Computed values

| Formula | Space group | Functional | Site moments (Rh) [μB] |
|---|---|---|---|
| RhPt9In2 | P4/mmm | r²SCAN | 1.11 |